Q: What does HSE06 give for ScGaAlN3 in P3m1 (+1.5% (0001) biaxial strain)?
A: The calculated direct gap Eg,dir is 3.410 eV.

Task: estimate the HSE06 result for Mg2Cd2HgTe5 in Imm2.
Answer: calculated direct gap Eg,dir 1.800 eV